Computed values

compound  system  functional  remark  energy of the molecule beside the bond before it reacts (relative to the free gas and the empty glass) [eV]
a-SiN:H ([H] = 20 at.%, cell composition Si<sub>44</sub>N<sub>62</sub>H<sub>26</sub>)  reaction Si-H + HF → Si-F + H2 of one molecule with one Si-H bond, at one bond of length 1.48 Å chosen for a low saddle-point energy, nearest-neighbour distances of the attacked Si 1.48 Å (H) and 1.71, 1.76, 1.79 Å (N), leaving H coordinated to 1 Si  rev-vdW-DF2 on r²SCAN+rVV10 geometries  not checked against measurements; the glass is a bond-switching model  -0.89